Calculated properties

We ran DFT-r2SCAN on ZrZnIn2N4 (space group Pm, #6) and found that its orientationally averaged effective hole mass (harmonic average) is 0.444 m0.